* initially bare Si0.5Ge0.5(100), with buckled dimers (p(2×2)), after adsorbing 6.5 F per nm², reaction 1/2 F2(g) → F(surface), 1.23 nm² supercell: HSE06//r2SCAN+rVV10 (remark: r2SCAN+rVV10 missed its lab check on metals; a rebuilt layer, which a real surface needn't reach; one random arrangement of the alloy) average reaction energy from zero to this coverage -4.39 eV, mean energy change of the reaction on going from 4.9 nm⁻² to this coverage -4.44 eV
* Cl-covered Al(111) at a coverage of 4.8 Cl atoms/nm², starting from the clean surface, reaction Cl(g) → Cl(surface), 0.83 nm² supercell: RPBE//r2SCAN+rVV10 (remark: r2SCAN+rVV10 missed its lab check; a rebuilt layer, which a real surface needn't reach) average reaction energy from zero to this coverage -3.19 eV
* Si(111), with one H on each top Si atom, after replacing 0.9 H per nm² by Cl, reaction H(surface) + 1/2 Cl2(g) → Cl(surface) + 1/2 H2(g), 1.15 nm² cell: HSE06//r2SCAN+rVV10 (remark: r2SCAN+rVV10 missed its lab check on metals) average reaction energy from zero to this coverage -1.65 eV
* Br-covered Cu(111) at a coverage of 1.5 Br atoms/nm², starting from the clean surface, reaction HBr(g) → Br(surface) + 1/2 H2(g), 0.66 nm² supercell: RPBE//r2SCAN+rVV10 (remark: r2SCAN+rVV10 missed its lab check) average reaction energy from zero to this coverage -0.85 eV
* O adsorbed on clean NiAl(110), coverage 26.0 nm⁻², reaction H2O(g) → O(surface) + H2(g), 0.92 nm² supercell: rev-vdW-DF2//r2SCAN+rVV10 (remark: r2SCAN+rVV10 missed its lab check; a rebuilt layer, which a real surface needn't reach) average reaction energy from zero to this coverage -1.52 eV
* F-substituted a-HfO2 (initially bare, 2.5 O nm⁻² replaced, 2 F for each), reaction O(surface) + 2 HF(g) → 2 F(surface) + H2O(g), 1.20 nm² supercell: rev-vdW-DF2//r2SCAN+rVV10 (remark: not checked against measurements; a rebuilt layer, which a real surface needn't reach; one patch of a glass that a learned potential made) average reaction energy from zero to this coverage -2.23 eV, mean energy change of the reaction on going from 0.8 nm⁻² to this coverage -1.95 eV
* AlN(10-10), initially unterminated, after 4.3 N/nm² were exchanged for 3 F each, reaction N(surface) + 3/2 F2(g) → 3 F(surface) + 1/2 N2(g), 0.93 nm² supercell: HSE06//r2SCAN+rVV10 (remark: not checked against measurements; a rebuilt layer, which a real surface needn't reach) average reaction energy from zero to this coverage -12.87 eV
* rearranged form of bare β-Si3N4(0001), after replacing 2 N by 3 O at 2.7 places per nm², reaction 2 N(surface) + 3/2 O2(g) → 3 O(surface) + N2(g), 1.50 nm² supercell: rev-vdW-DF2//r2SCAN+rVV10 (remark: not checked against measurements; a rebuilt layer, which a real surface needn't reach; its edge-sharing tetrahedra may be unusually reactive) average reaction energy from zero to this coverage -10.72 eV